Q: What does DFT-r2SCAN give for Tl2ZnSe4 in I-4?
A: The theoretical density is 6.60 g/cm^3, the formation energy with respect to competing phases is 37 meV/atom and the atomization energy per atom is 2.67 eV atom⁻¹.

Q: What does r2SCAN+U give for Li2AlBO4 in I-4?
A: The theoretical density is 2.79 g/cm^3 and the formation energy with respect to competing phases is 41 meV/atom.

Task: estimate the DFT-r2SCAN result for CsIrSe2 in R-3m.
Answer: theoretical density 7.86 g/cm^3, formation energy with respect to competing phases 22 meV/atom and atomization energy per atom 3.94 eV atom⁻¹

Task: estimate the DFT-HSE06 result for CaAl2Si2 in #164.
Answer: theoretical density 2.36 g/cm^3 and formation energy with respect to competing phases -91 meV/atom

Q: What does DFT-r2SCAN give for DyRhIn5 in #123?
A: The theoretical density is 8.76 g/cm^3, the formation energy with respect to competing phases is -24 meV/atom and the density of states at the Fermi level is 0.33 per eV per atom.

Task: estimate the DFT-r2SCAN result for LaIrSi2 in Cmcm.
Answer: theoretical density 8.26 g/cm^3, atomization energy per atom 6.11 eV atom⁻¹ and density of states at the Fermi level 0.459 per eV per atom

Task: estimate the DFT-r2SCAN result for Ti2CH2 in #164.
Answer: theoretical density 4.39 g/cm^3, formation energy with respect to competing phases -119 meV/atom, atomization energy per atom 5.17 eV atom⁻¹ and density of states at the Fermi level 0.17 per eV per atom

Q: What does DFT-r2SCAN give for LuHfTaO6 in #29?
A: The theoretical density is 9.89 g/cm^3 and the atomization energy per atom is 7.54 eV atom⁻¹.